crystal, system, method, remark, mean initial-state W 4f binding-energy shift (relative to the mean line inside the electrode) [eV], lowest initial-state W 4f binding-energy shift (relative to the mean line inside the electrode) [eV], highest initial-state W 4f binding-energy shift (relative to the mean line inside the electrode) [eV]
W(110)/a-HfO2/W(110) (+6.2 O/nm²), model's 44 W atoms bonded to 14 W in the electrode in a stack, PBEsol on r2SCAN geometries, "atoms' shifts narrowly missed their lab check; one small model of the interface; the stack has a lower, rebuilt form", 0.00, -0.09, 0.08